Computed values

1. amorphous gallium zinc oxide with an atomic Ga:Zn ratio of 1:1, O atom (bonded to 3 Ga; 2.80 Å from the defect) at an O vacancy holding one H (charge +1; as H on metal; the missing O was bonded to 1 Ga and 3 Zn; nearest metals Ga at 1.9 Å, Zn at 2.1 Å, Zn at 2.7 Å, Ga at 2.8 Å and Zn at 3.1 Å): LAK on r2SCAN geometries (remark: such values missed their lab check; a learned potential made the glass) ¹⁷O C_Q 5.49 MHz
2. Ir at the Mo(001)/TiN(001) coincidence interface, one solute atom per 0.79 nm², matched at 8:9 surface cells, rotated by 45°, TiN strained by -0.7% and -0.7%: r2SCAN (remark: this method missed its lab check; an idealized interface, with no sites tried inside the TiN; may not be fully relaxed) solute-induced change in the work of separation per solute atom in the Rice-Wang model, solute on the Mo side after fracture (negative = embrittling) 1.33 eV, areal change in interface separation energy caused by the solute, solute left on the Mo surface 0.27 J m-2
3. pre-reactive complex of Cl with Sc(N(CH$_{3}$)$_{2}$)3 ahead of the gas-phase abstraction to Sc(CH$_{3}$NCH$_{2}$)(N(CH$_{3}$)$_{2}$)2 + HCl, doublet: PW6B95-D3(BJ)//ωB97X-D3(BJ) (remark: not checked against measurements) enthalpy minus the summed enthalpies of the isolated reactants, all at 298 K -323.3 kJ/mol
4. amorphous In-Ga-Zn oxide (In:Ga:Zn = 10:1:1), O atom (neighbours In at 2.15 Å (which has 5 O), In at 2.15 Å (5 O), In at 2.16 Å (5 O), In at 2.26 Å (6 O)), defect-free, quenched sample 5: HSE06 ΔSCF on r2SCAN geometries (remark: not checked against measurements; a learned potential made the glass) O 1s core-level shift (CLS) from the mean O binding energy in the pristine film 0.27 eV
5. zinc blende Si$_{0.5}$Ge$_{0.5}$ in F$\bar{4}$3m, #216, Cr dopant on a Si site, an ordered alloy, charge 0, spin 1, about Td symmetry, nucleus: Ge with 3 Si at 2.39 Å and 1 Cr at 2.48 Å, 2.48 Å from the atom with the most spin, mean of 4 alike: HSE06 (remark: may be spin-contaminated; the isotropic part lacks core polarization) germanium-73 hyperfine tensor eigenvalue closest to zero 32.7 MHz, ⁷³Ge A-tensor principal component (second largest in magnitude) 32.7 MHz, ⁷³Ge A-tensor eigenvalue of largest magnitude 49.6 MHz
6. Ru(0001), with a quarter layer of O in hcp hollows (2×2), surface Ru atom (bonded to 9 Ru, and to C of the adsorbate; 1.2 Å below the adsorbate-free surface's top heavy atom; one of 2 alike) beside intact adsorbed NiCp2, coverage 0.99 per nm²: RPBE ΔSCF on r2SCAN+rVV10 geometries (remark: its lab check passed, but had no case like this; partly dissociated, with a bond stretched by over 18%) Ru 3d5/2 binding energy (referenced to the Fermi level, calibrated to one measured line) 279.60 eV, Ru 3d5/2 CLS relative to the substrate component -0.40 eV
7. amorphous In-Ga-Zn oxide (In:Ga:Zn = 1:4:1), O atom (bonded to 1 In and 2 Ga; 2.83 Å from the defect) at an O vacancy holding one H (charge +1; as H on metal; the missing O was bonded to 1 In and 3 Ga; nearest metals Ga at 1.9 Å, Ga at 2.1 Å, Ga at 2.5 Å, In at 2.5 Å and Ga at 3.2 Å): HSE06 on r2SCAN geometries (remark: such values missed their lab check; a learned potential made the glass) ¹⁷O C_Q 5.79 MHz
8. single niobium adatom on a bare AlN(10$\bar{1}$0) surface: rev-vdW-DF2 (remark: the same calculation in r2SCAN+rVV10 missed its lab check on barriers; assumes that the spin changes freely along the path; functionals disagree on its spin) hopping barrier along the easiest diffusion direction 0.708 eV, activation energy for adatom hopping in the second easiest direction 2.698 eV
9. Os in P63/mmc, dissolved Sc: optB86b-vdW on r2SCAN geometries (remark: the same calculation in r2SCAN missed its lab check on differences between solutes) equilibrium E$_{a}$ for diffusion via vacancies, from the ground-state site 5.98 eV
10. low-cristobalite SiO$_{2}$ (101) facet terminated by single silanols at 4.9/nm², C atom (in C12H31GaN3; bonded to 3 H and C; C-C 1.51 Å) of reacted Ga(NEt2)3 (turned into C12H31GaN3 (with H from the slab, on O)), coverage 0.61 per nm²: r2SCAN ΔSCF on r2SCAN+rVV10 geometries (remark: its lab check passed, but had no case like this; other products may be lower) C 1s core ionization energy (relative to the vacuum level of the surface with no adsorbate, calibrated using one experimental peak) 291.15 eV
11. gaseous AlMe(SH), name: methyl(sulfanyl)aluminium: binary-encounter-Bethe (BEB) theory on G0W0 levels//ωB97X-D3(BJ) (remark: not checked against measurements) total ionization cross section at an incident electron energy of 8 eV 0.0294 Å², total ionization cross section at an incident electron energy of 10 eV 0.408 Å², total ionization cross section at an incident electron energy of 12 eV 1.28 Å², total ionization cross section at an incident electron energy of 15 eV 2.95 Å², total ionization cross section at an incident electron energy of 20 eV 5.81 Å², total ionization cross section at an incident electron energy of 30 eV 9.20 Å²
12. In-Ga-Zn oxide (amorphous, 2:3:1 metal atomic ratio), O atom (of those within 4 Å) whose 1s level changes most at an O vacancy holding one H (charge +1): LAK ΔSCF on r2SCAN geometries (remark: not checked against measurements; a learned potential made the glass; some sites include a lasting rearrangement of the glass) 1σ scatter in ΔE$_{B}$(O 1s) over 24 sites 0.36 eV
13. CaF2(111), reaction Ca* + F* + HCOOH(g) → Ca(HCOO)* + HF(g) at a top Ca atom (originally bonded to 7 F), 1.52 nm² cell: rev-vdW-DF2//r2SCAN+rVV10 (remark: not checked against measurements) ligand-uptake reaction energy 0.18 eV
14. alpha-Al2O3 in R-3c, Au on Al's site, charge +1, spin 1/2, about C1 symmetry, nucleus: Al with 6 O at 1.82 to 2.02 Å, 2.86 Å from the atom with the most spin: DD-PBE0 on HSE06 geometries quadrupole coupling constant C$_{Q}$(²⁷Al) -2.50 MHz, Voronoi spin population of the atom -0.003 electrons
15. the aqueous cleavage of the Si-C bond of Si(OH)2F-CH3 (a cluster model of a low-k organosilicate) by HF with H3O⁺, 3 further explicit waters, etchant at 1 mol/L, its parts already together, an alternative to the lowest path found, associative path: DLPNO-CCSD(T)/CBS//B3LYP-D4 plus ωB97M-V/SMD solvation (remark: this method missed its lab check) Gibbs free energy barrier at 25 °C (largest rise from the reactants or any preceding minimum) 160.8 kJ/mol
16. ordered Hf$_{0.5}$Zr$_{0.5}$O$_{2}$ in Pc, #7, complex of a C dopant on an O site and the H interstitial, on the O site with 1 Hf + 2 Zr neighbours at a mean 2.11 Å, net spin 0 μB at charge +1 and 1 μB at charge 0: DD-r2SCAN (remark: a lower electronic state was found; one charge is never the lowest (negative U); the host also self-traps holes; such values missed their lab check) vertical PL energy, valence band hole captured by the defect at q = 0 0.91 eV
17. titanium monocarbide in Fm$\bar{3}$m, #225, Na diffusion via vacancies, on Ti's site, paired with a vacancy of Ti: r2SCAN (remark: not checked against measurements) solute–vacancy binding enthalpy at 0 K (positive when the pair is bound) 2.30 eV
18. 3C-gallium(III) phosphide, Co dopant on a Ga site, net spin 2 μB at charge 0 and 3 μB at charge -1: DD-r2SCAN (remark: depends on the cell's size; such values missed their lab check) vertical transition energy for radiative electron capture, initial charge state 0 2.04 eV, vertical optical transition energy for electron ionization at q = -1 2.15 eV, vertical PL energy, valence band hole captured by the defect at q = -1 0.20 eV, vertical optical transition energy for hole ionization at q = 0 0.31 eV
19. slab of Pca2_1 Hf$_{0.5}$Zr$_{0.5}$O$_{2}$(111) in contact on both sides with the (111) surface of short-circuited iridium electrodes, 6 cation planes thick, ordered alloy, fcc Ir strained to fit the film, abrupt single-domain model, polarization counted from cubic fluorite, with 1/2 O added and 1/2 H added for each outermost cation at its top interface, polarized toward the top interface: PBEsol on r2SCAN+rVV10 geometries (remark: the same calculation in HSE06 missed its lab check) electron barrier Φ$_{e}$ at the interface with negative bound polarization charge 1.93 eV, E$_{C}$ − E$_{F}$ at the interface that the polarisation points towards 2.55 eV, Φ$_{p}$ (P pointing away from the interface) 2.10 eV, hole Schottky barrier height with polarization pointing toward the interface 1.48 eV
20. aqueous silicon–hydrogen bond oxidation in the SiH(SiH$_{3}$)$_{2}$–H cluster model of Si with HO$_{2}$⁻ as the oxidant, 4 further explicit waters, etchant at 1 mol/L, multistep oxidation: PBE0-D3(BJ)/SMD//B3LYP-D4 (remark: this method missed its lab check) Gibbs free energy barrier at 25 °C (largest rise from the reactants or any preceding minimum) 70.2 kJ/mol, base-10 logarithm of the per-bond Eyring rate in s⁻¹ at 25 °C and an etchant concentration of 1 mol L⁻¹ 0.5
21. heavily doped InSb (F-43m) with 6.25% substitution of Sb by C ([C] = 9.0×10²⁰ cm⁻³), periodic array of neutral dopants, at the undoped r2SCAN+rVV10 lattice, no spin-orbit coupling: TASK on r2SCAN geometries (remark: not checked against measurements) calculated band gap E$_{g}$ of the undoped host 0.421 eV
22. diamond-cubic germanium, complex of a substitutional S impurity and the O interstitial, in its lowest form at each charge: r2SCAN P$_{min}$ (q = +1, E$_{F}$ at VBM), lowest principal value of the elastic dipole tensor P$_{ij}$ (P > 0 for expansion) 1.9 eV, intermediate principal component of the defect elastic dipole in charge state +1, Fermi energy at the valence-band maximum, positive for a defect that expands the host 7.5 eV, highest elastic dipole principal value for the defect with charge +1, Fermi level at the top of the valence band (expansion positive) 15.7 eV
23. wurtzite gallium(III) nitride, complex of an In dopant on a Ga site and a Mn dopant on a Ga site, charge +2, spin 1, about C1 symmetry, nucleus: In with 4 N at 2.08 to 2.18 Å, part of the defect, 3.25 Å from the atom with the most spin: r2SCAN on HSE06 geometries C$_{Q}$(¹¹⁵In) 207 MHz, Voronoi spin population of the atom 0.009 electrons
24. the aqueous cleavage of the Si-O bond of Si(OH)2-O in the ring Si(OH)2O(SiH2O)2 (a cluster model of strained SiO2) by H3PO4 with H3O⁺, 3 further explicit waters, etchant at 1 mol/L, its parts already together, associative path: ωB97M-V/SMD//B3LYP-D4 (remark: this method missed its lab check) Gibbs free energy barrier at 25 °C (largest rise from the reactants or any preceding minimum) 71.6 kJ/mol, log₁₀(k$_{TST}$/s⁻¹) per bond (25 °C, [preassociated etchant] = 1 M) 0.3